DFT results

TiW2NbO8 (space group Pmm2) by DFT (PBEsol) -> a-axis length 4.022 Å, unit-cell parameter b 6.099 Å, unit-cell edge length c 8.479 Å